Within GGA-PBEsol, WPtAu (P4/nmm) is found to have a ΔEf of -0.1 eV per atom. The (010) surface of Au3In4Sb2 (Immm) (9.4 Å film) was studied in GGA-PBEsol, where its mean density of states in a window of roughly ±0.2 eV centred on EF equals 0.382 states/eV per atom. A Hf-for-Ca substitution (Hf_Ca) in tetragonal calcium platinum silicide CaPt₄Si₂ (#136) (1 in 4) was studied in HSE, where its mean density of states in a window of roughly ±0.4 eV centred on EF equals 0.311 states/eV per atom. SrTeO4 (P2/c) was studied in HSE, where its calculated direct band gap equals 3.900 eV. The (110) facet of cubic intermetallic Mg₂NiAg (#225) (4.5 Å film) was studied in GGA-PBEsol, where its mean density of states in a window of roughly ±0.2 eV centred on EF equals 0.590 states/eV per atom. cubic zinc aluminum sulfide ZnAl₅S₈ (#216) was studied in DFT-LDA (remark: doubtful), where its mean density of states in a window of roughly ±0.4 eV centred on EF equals 0.158 states/eV per atom. A Nb-for-Bi substitution (Nb_Bi) in hexagonal Bi₂Si₃O₉ (#176) (1 in 4) was studied in r²SCAN, where its net μ_spin per cell equals 1.998 Bohr magnetons and its largest atomic spin magnetic moment equals 1.448 Bohr magnetons. An Ag-for-Au substitution (Ag_Au) (12-fold site) in tetragonal intermetallic MgAu₅Bi (#123) (1 in 20) was studied in r2SCAN+SOC, where its mean density of states in a window of roughly ±0.4 eV centred on EF equals 0.337 states/eV per atom. Within r2SCAN+rVV10, rhombohedral indium rhenium selenide In₆ReSe₇ (#146) (close pair) (remark: doubtful) is found to have a largest atomic spin magnetic moment of 1.055 Bohr magnetons and an energy change ΔE on forming the pair from isolated defects of -2.183 eV. Within r²SCAN, a neutral Ge vacancy (site 1 of 2) in Si4CGe3 (P-4m2) (64-atom cell) is found to have an average displacement of first-nearest-neighbor atoms away from the defect site of -0.328 Å and a largest host-atom relaxation distance of 0.522 Å. The (100) surface of CdHg2Zn2Se5 (Imm2) (8.3 Å film) was studied in SG4, where its IP equals 5.2 eV. Within HSE, a (110)-oriented slab of intermetallic Hf₂MnRh (about 9 Å thick, with Ir for the outermost Mn) is found to have a calculated band gap of 0.0 eV. The (110) facet of cubic indium nickel germanide InNiGe (#216) (8.4 Å film) was studied in GGA-PBEsol, where its surface energy γ equals 1.1 J/m2. Within AM05, a neutral Ga vacancy (V_Ga) (site 2 of 3) in monoclinic Ga₃Al₂N₂P₃ (#8) (30-atom cell) (remark: doubtful) is found to have a net μ_spin per cell of 0.301 Bohr magnetons and a largest atomic spin magnetic moment of 0.061 Bohr magnetons. Within AM05, a Sn-for-Al substitution (Sn_Al) (site 1 of 3) in tetragonal intermetallic AgAl₅ (#123) (1 in 20) (remark: doubtful: it includes the strain energy of another functional's geometry) is found to have a substitutional energy of 0.6 eV. The (010) facet of orthorhombic Zr₅C₄N (#71) (4.6 Å film) was studied in r2SCAN+SOC, where its mean density of states in a window of roughly ±0.2 eV centred on EF equals 0.277 states/eV per atom. Within r²SCAN, a neutral Mo vacancy (V_Mo) (site 1 of 2) in trigonal Ti₂SiMoC₄ (#156) (48-atom cell, from the pure elements) is found to have a defect formation enthalpy ΔHf of 2.2 eV. Within GGA-PBEsol, a S-for-Se substitution (S_Se) in monoclinic scandium bismuth selenide Sc₃Bi₂Se (#12) (1 in 6) is found to have a mean density of states in a window of roughly ±0.4 eV centred on EF of 0.460 states/eV per atom. Within r²SCAN, orthorhombic intermetallic ScNi₄Pt (#65) is found to have a density ρ of 9.796 g/cm³, a mean nearest-neighbour distance of 2.443 Å, an a of 4.652 Å, a cell length b of 8.721 Å, a c-axis length of 3.968 Å and an average nearest-neighbor distance around Ni (CN = 6) of 2.395 Å. A neutral Cd vacancy (V_Cd) (site 1 of 2) in orthorhombic cadmium oxide (CdO) (#59) (24-atom cell, Cd-rich) was studied in GGA-PBEsol, where its defect formation enthalpy ΔHf equals 5.1 eV. Within GGA-PBEsol, a (010) film of V2FePt3 (about 11 Å thick ({110} on the underlying tetragonal axes)) (remark: not the ground state; doubtful) is found to have a mean density of states in a window of roughly ±0.2 eV centred on EF of 1.110 states/eV per atom, a degree of spin polarisation around EF of -18.96 % and a largest atomic spin magnetic moment of 2.359 Bohr magnetons. Within r²SCAN, the (100) facet of tetragonal intermetallic AuAg₂In (#119) (8.3 Å film) is found to have a mean nearest-neighbour distance of 2.844 Å, a distance between the top and bottom atomic planes of the slab of 6.875 Å and a closest atom–atom distance of 2.817 Å. Within r²SCAN, a neutral Nb-on-Ca antisite (site 1 of 2) in Ca4HfNb3N8 (R-3m) (32-atom cell, from the pure elements) is found to have a defect formation enthalpy ΔHf of 1.4 eV. A neutral H interstitial in Pb8SSe3Te4 (R-3m) (32-atom cell, from the pure elements) was studied in HSE (remark: doubtful: it includes the strain energy of another functional's geometry), where its defect formation enthalpy ΔHf equals 1.3 eV.